First-principles data

InAl3As4 (P-43m), Sr on Al's site, an ordered alloy / HSE06 / distance from the Sr atom to its nearest neighbour, As (charge 0) 2.89 Å / displacement of the Sr atom from the lattice site (charge 0) 0.48 Å / distance from the Sr atom to its nearest neighbour, As (charge -1) 2.86 Å / displacement of the Sr atom from the lattice site (charge -1) 0.08 Å